Task: estimate the r²SCAN+rVV10 result for C10H15Cl2CrO in P-1.
Answer: calculated band gap 1.43 eV

Q: What does r2SCAN give for MgNiIr₂B in P4/mmm?
A: The nearest neighbours (Ni–B) is 1.93 Å, the nearest neighbours (Ir–B) is 2.04 Å and the nearest neighbours (Mg–Ir) is 2.81 Å.

Task: estimate the r²SCAN+rVV10 result for BaSr₂MgSe₄ in Cmcm.
Answer: elastic constant (C44) 8.3 GPa, elastic constant (C55) 24.7 GPa and elastic constant (C66) 31.9 GPa

Q: What does r²SCAN+rVV10 shifted to the HSE06 gap give for Rb3LiU3S8 in R-3m?
A: The refractive index at 589 nm (across c) is 2.88 and the refractive index at 589 nm (along c) is 2.05.

Task: estimate the r2SCAN result for La₂Au₃Al₄Si₂ in Cmmm.
Answer: mean Bader basin volume (La) 22.1 Å³, mean Bader basin volume (Au) 34.2 Å³, mean Bader basin volume (Al) 8.4 Å³ and mean Bader basin volume (Si) 21.5 Å³

Q: What does r²SCAN+rVV10 give for CaBiBS₄ in C2/m?
A: The electron mass within layers is 0.56 m_e, the electron density of states mass is 0.64 m_e, the effective density of conduction states at 300 K is 1.3e+19 per cm³, the distance to the next conduction band is 0.57 eV, the hole mass is 0.70 m_e and the hole mass within layers is 0.52 m_e.

Task: estimate the r2SCAN result for Sc3TiC2Se2 in P3m1.
Answer: permittivity at 633 nm (ε1) 13 and permittivity at 633 nm (ε2) 12

Q: What does r2SCAN give for TiP2 in P4/nmm?
A: The plasma frequency is 3.64 eV, the rms Fermi velocity is 4.13 ×10⁵ m/s, the resistivity times mean free path is 17.5 ×10⁻¹⁶ Ω m², the lowest plasma frequency is 1.82 eV, the highest plasma frequency is 4.26 eV and the resistivity times mean free path along best axis is 13.1 ×10⁻¹⁶ Ω m².

Q: What does r2SCAN give for Cu4AuGe in Imma?
A: The states at the Fermi level is 0.31 per eV per atom.

Task: estimate the r²SCAN+rVV10 result for FeNb2VSe10 in Pm.
Answer: states at the Fermi level 0.33 per eV per atom

Q: What does r2SCAN give for LaBiO₂S in P2₁/m?
A: The mean electron mass is 0.94 electron masses.

Q: What does r²SCAN+U shifted to the HSE06 gap give for LiCaMnF₆ in C2/c?
A: The refractive index at 589 nm (at 29° from c) is 1.47, the refractive index at 589 nm (along b) is 1.48 and the refractive index at 589 nm (at 30° from a) is 1.53.